formula; symmetry; case; theory; remark; result
TiZrBa2O6; P4/mmm, #123; -; WC; doubtful: it includes the strain energy of another functional's geometry; formation enthalpy -3.5 eV/atom
BiSbSTe2; -; sheet, +0.5% biaxial strain in its plane; PBE; -; "mean nearest-neighbour distance 2.978 Å; thickness t measured between outermost atomic centres 6.990 Å; minimum first-shell distance around Bi 2.987 Å; longest Bi bond length in the first coordination shell 3.073 Å"